trigonal ordered Ga₀.₅Al₀.₅Te₀.₁₂₅Se₀.₃₇₅S₀.₅ (space group No. 156) by rev-vdW-DF2 → effective mass of electrons 0.50 m_0
PdCo7Si2Ge2 (space group Pm), neutral Si-on-Ge antisite (site 1 of 2), 24-atom cell, from the pure elements by HSE (remark: doubtful: it includes the strain energy of another functional's geometry) → ΔEf -0.83 eV
tetragonal BaAuNiSn₂ (space group No. 129), (100)-oriented surface, 7.0 Å film by HISS+SOC → average DOS within approximately ±0.2 eV of the Fermi level 0.423 states/eV per atom
monoclinic Ti₃AgAl₄ (space group No. 10) by GGA-PBEsol → B0 118 GPa
trigonal ordered In₀.₅Al₀.₅P₀.₅Sb₀.₅ (space group No. 156), (112̄0)-oriented surface, 6.3 Å film by PBEsol+D3(BJ) → VBM depth below vacuum 4.98 eV
trigonal ZrTa₄Nb₃N₈ (space group No. 156) by PET-OMat-S (machine-learned potential) → formation energy per atom -1.17 eV atom⁻¹
cubic TiOs₂Si (space group No. 225) by M06-SX → calculated electronic band gap 0.99 eV
VMnRuCo (space group F-43m), (110) surface, 8.2 Å film by optB86b-vdW (remark: doubtful) → calculated electronic band gap 0.00 eV
rhombohedral IrF₃ (space group No. 167), (101̄0)-oriented surface, 7.1 Å film by r²SCAN → electron affinity 5.93 eV
tetragonal V₂MoMn (space group No. 123), Re substituting for Mn, 1 in 8 by GGA-PBEsol → average DOS within approximately ±0.4 eV of the Fermi level 0.616 states/eV per atom
trigonal Ca₂MgS₃ (space group No. 164) by LDA (remark: doubtful: it includes the strain energy of another functional's geometry) → formation energy per atom -2.06 eV atom⁻¹
tetragonal ordered NaBr₀.₂I₀.₈ (space group No. 139), (001)-oriented surface, 15.8 Å film by optPBE-vdW → electron affinity 2.49 eV
monoclinic In₄PbGe₃Te₄ (space group No. 6) by vdW-DF3-opt1 (remark: doubtful: it includes the strain energy of another functional's geometry) → energy relative to the composition-weighted average of InGeTe and InPbTe in their R3̄m forms -1.230 meV per atom
triclinic In₅SnSb₃Te (space group No. 1), neutral vacancy on the In sublattice (site 3 of 5), 30-atom cell, from the pure elements by GGA-PBEsol → ΔEf 1.94 eV
tetragonal RuPdGa₂ (space group No. 123), (110)-oriented surface, 8.6 Å film by mBEEF → average DOS within approximately ±0.2 eV of the Fermi level 0.396 states/eV per atom
orthorhombic Pb₂SnS₃ (space group No. 59) by r²SCAN → V/N 26.6 Å³ per atom
Al₂Si₂O₇, thin film exposing the (010) face, about 12 Å thick (on the ordered crystal's own axes) by HSEsol → electron affinity 2.44 eV
cubic ScPt₄Au (space group No. 216) by SCAN+rVV10 → average DOS within approximately ±0.4 eV of the Fermi level 0.531 states/eV per atom
WIr3, (100) film, about 9 Å thick ({0001} on the underlying hexagonal axes), with Co for the outermost Ir by r²SCAN → average DOS within approximately ±0.2 eV of the Fermi level 0.696 states/eV per atom, electron spin polarization in an energy window around EF -27.95 %, largest local magnetic moment (spin contribution) 1.744 μ_B
beta-Ti₃Au, Pd substituting for Au, 1 in 16 by vdW-DF2 → average DOS within approximately ±0.4 eV of the Fermi level 1.312 states/eV per atom
cubic NaRhF₆ (space group No. 225), (001)-oriented surface, 8.3 Å film by HSE → electron affinity 7.55 eV
GeBiGaTe4 (space group C2/m), sheet, 2 layers by rVV10 → calculated smallest direct gap 0.256 eV
monoclinic SrH₂PbO₂Br₂ (space group No. 8), (010)-oriented surface, 10.1 Å film by TM (remark: doubtful: it includes the strain energy of another functional's geometry) → surface energy per unit area 0.54 J/m^2
hexagonal WCr₂ (space group No. 194), (101̄0)-oriented surface, 8.2 Å film by r²SCAN+rVV10 → average DOS within approximately ±0.2 eV of the Fermi level 1.023 states/eV per atom